Calculated properties

Nb2W2CN (#156) by optB86b-vdW -> cell volume per atom 13 Å3/atom
Na2ThBr3Cl3 (P31m) by vdW-DF2 (remark: doubtful) -> reciprocal of the direction-averaged inverse hole effective mass 2.492 m_e